First-principles data

| formula | case | theory | remark | isotropic ²⁹Si hyperfine coupling a [MHz] | axial ²⁹Si hyperfine coupling b (A∥ = a + 2b) [MHz] |
|---|---|---|---|---|---|
| Si | gold–gallium defect pair (AuSi–GaSi), charge 0, spin 1, about C3v symmetry, nucleus: Si with 3 Si at 2.34 to 2.37 Å and 1 Ga at 2.39 Å, 4.01 Å from the atom with the most spin, mean of 3 alike | DD-PBE0 on HSE06 geometries | the ground state is unsure; the isotropic part lacks core polarization | -6.12 | -2.06 |
| 4H-SiC | molybdenum substitutional on silicon (MoSi), 4H polytype, charge -1, spin 3/2, on the quasi-cubic site of Si, about Cs symmetry, nucleus: Si with 4 C at 1.85 to 1.89 Å, 3.11 Å from the atom with the most spin, mean of 2 alike | hybrid DFT (HSE06) | the isotropic part lacks core polarization | -26.5 | -1.03 |